We ran rev-vdW-DF2 on F1 O1 Ti1 in Pmmn and found that its magnetization M is 0.00 μB per atom.
We ran r²SCAN on Ag1 Al1 Hg2 S4 in I-42m and found that its mass per unit volume is 5.87 g/cc, its E$_{hull}$ (compound itself excluded from the hull) is 23 meV atom⁻¹ and its E$_{coh}$ per atom is 2.94 eV atom⁻¹.